Calculated properties

Crystal  Case  Method  Remark  Surface excess stress per side of the slab, parallel to the 7.14 Å cell axis (negative if compressive) [N/m]  Half the slab's total excess 2D stress perpendicular to the 7.14 Å lattice vector (tensile positive) [N/m]  Magnitude of the excess shear force per unit length per face along the 7.14 Å cell edge [N/m]
free-standing Hf₀.₅Zr₀.₅O₂ slab (parent phase: polar orthorhombic Pca21, orientation: (111), cation layers: 5)  c-axis polarization, alternating hafnium and zirconium planes, uptake of 2 OH⁻ per 45 Å² on the positive face and as many H⁺ on the negative face  r²SCAN+rVV10  not checked against measurements; includes the effect of the field from its faces' net charge; it may have no barrier to the lower form; only metastable  3.58  3.19  1.27